First-principles data

crystal & symmetry & system & method & result \\
\hline
Co$_4$Cu & I4/m, No. 87 & - & GAM & electronic DOS in a window of about ±0.2 eV centered on the Fermi energy 0.959 states/eV per atom; spin polarization near E$_F$ -72.60 %; maximum local spin moment 1.810 μB \\
TiRh$_2$ & - & slab cut parallel to the (010) plane, about 12 Å thick, with Ta for the outermost Ti & DFT (LDA) & electronic DOS in a window of about ±0.2 eV centered on the Fermi energy 0.575 states/eV per atom \\
Y$_4$SnC$_2$Bi & P-6m2, No. 187 & - & HISS & electronic DOS in a window of about ±0.2 eV centered on the Fermi energy 0.272 states/eV per atom \\
SrAu$_2$Sn$_2$(010) slab & P2$_1$/m, No. 11 & 9.2 Å film & HSEsol & electronic DOS in a window of about ±0.2 eV centered on the Fermi energy 0.414 states/eV per atom \\
VRu & - & slab cut parallel to the (110) plane, about 8 Å thick & DFT-r2SCAN & electronic DOS in a window of about ±0.2 eV centered on the Fermi energy 0.981 states/eV per atom \\
Bi$_3$SbTe$_2$(010) slab & C2/c, No. 15 & 20.9 Å film & DFT-HSE06 & electronic DOS in a window of about ±0.2 eV centered on the Fermi energy 0.444 states/eV per atom \\
Na$_3$CrO$_4$(100) slab & I-42m, No. 121 & 10.0 Å film & DFT-r2SCAN & electronic DOS in a window of about ±0.2 eV centered on the Fermi energy 0.306 states/eV per atom; spin polarization near E$_F$ 100 %; maximum local spin moment 1.070 μB \\
Ti$_2$Pt$_3$(010) slab & Cmcm, No. 63 & 9.5 Å film & DFT-HSE06 & electronic DOS in a window of about ±0.2 eV centered on the Fermi energy 0.532 states/eV per atom \\